First-principles data

Q: What does r²SCAN give for an O atom (bonded to 1 In and 2 Zn at 1.91 to 2.03 Å) in a-InGaZnO<sub>4</sub> model prepared by cooling at 270 K/ps (pristine structure from quench run 3) (remark: such values missed their lab check; a learned potential made the glass)?
A: The C_Q (e²qQ/h) of ¹⁷O is 4.64 MHz and the asymmetry η<sub>Q</sub> of the quadrupole coupling tensor is 0.66.